Computed values

RuNi₄Si₁₀ (ruthenium nickel silicide) (#71)
functional: PET-OMat-S (machine-learned potential)
minimum optical phonon frequency ω_min at the Γ point (imaginary modes negative): 81.59 cm^-1

Ge6Si5C (P3m1), -1.6% biaxial strain in the (11-20) plane
functional: PBEsol
density of states within about 0.4 eV of the Fermi energy: 0.095 states/eV per atom
energy relative to the unstrained structure: 6.254 meV per atom
⟨σ∥⟩ (tension positive): -3.189 GPa

cubic TaYBa₂O₆
functional: PBEsol
VRH Poisson's ratio: 0.264
polycrystalline longitudinal elastic wave velocity vl: 6.078 km/s
polycrystalline transverse sound velocity: 3.442 km/s
Debye temperature from elastic constants: 463.1 K

Ga₄Te₂SeS (#156)
functional: LDA
remark: without LO-TO splitting
highest phonon wavenumber at q = 0 (without LO–TO splitting): 303 cm^-1

TaWTi₆C₈ (tantalum tungsten titanium carbide) (#10), -2.25% strain along the [010] axis, no transverse cell relaxation
functional: PBEsol
density of states within about 0.4 eV of the Fermi energy: 0.258 states/eV per atom
energy relative to the unstrained structure: 9.572 meV per atom
σ_uniaxial (tensile > 0): -13.79 GPa

AlGaAsSb (#156), biaxial ε∥ = +1.6%, (0001) plane
functional: PBE
average volume per atom: 27.4 Å³/atom

diamond-cubic Si, at p = 8 GPa
functional: HSE06
theoretical smallest direct gap: 3.375 eV
expt.: Si (Fd-3m) at ambient pressure: smallest direct gap 3.4 eV (300 K)

MgZn₃O₄ (magnesium zinc oxide) (#8), biaxial ε∥ = -2.4%, (100) plane
functional: rigid-ion Morse (force field)
minimum optical phonon frequency ω_min at the Γ point (imaginary modes negative): 102.0 cm^-1